DFT results

free-standing (100) slab of polar orthorhombic (Pca21) Hf0.5Zr0.5O2 with 6 cation layers, polar axis c, Hf and Zr in alternate planes, with 1 × (O replaced by 2 F) on each face per 26 Å² cell | r2SCAN+rVV10 (remark: not checked against measurements) | mean bond length of F bound to 2 cations (at the polarization's negative face) 2.12 Å | mean Bader charge of F bound to 2 cations (at the polarization's negative face) -0.76 e | mean bond length of O bound to 2 cations (at the polarization's negative face) 1.95 Å | mean Bader charge of O bound to 2 cations (at the polarization's negative face) -1.17 e | mean bond length of O bound to 3 cations (at the polarization's negative face) 2.13 Å | mean Bader charge of O bound to 3 cations (at the polarization's negative face) -1.34 e
methylated amorphous SiO2 with 2.8 Si-CH3/nm² and 1.4 OH/nm² (model of SiOCH), reaction O-H* + MoCl5 → O-MoCl4* + HCl at a full inhibitor layer of (dimethylamino)trimethylsilane (bound by SiMe3(NMe2) + H* → SiC3H9* + C2H7N; 0.7 per nm²), 1.45 nm² cell | optB88-vdW//r2SCAN+rVV10 (remark: not checked against measurements; one patch of a glass that a learned potential made; the slab may have a lower form) | transition-state energy (relative to the separated reactants) 1.44 eV | activation barrier (from the adsorbed state) 2.18 eV | shift of the transition-state energy by the inhibitor (inhibited less uninhibited surface, each at its best site) 1.70 eV | reaction energy (from the separated reactants to the adsorbed products) 0.53 eV | reaction energy (from the separated reactants to the separated products) 0.84 eV